With r2SCAN+U, we obtain for tavorite LiV(PO$_{4}$)F (evaluated at temperature T = 300 K) a lattice thermal conductivity of 3.8 W/(m K), an isotopically pure lattice thermal conductivity of 3.8 W/(m K), a lattice thermal conductivity in 100 nm grains of 3.1 W/(m K), a lattice thermal diffusivity of 1.5 mm²/s, an isochoric heat capacity of 2.60 MJ/(m³ K) and a heat capacity weighted anharmonic linewidth percent of frequency of 4.0.